Calculations on Ti<sub>3</sub>TaNb<sub>2</sub>C<sub>6</sub> (P2/m, #10) with LDA (VWN) (remark: doubtful: it includes the strain energy of another functional's geometry) yield an energy of mixing from TiTaC2 and TiNbC2 in the P2/m structure of 0.616 meV/atom.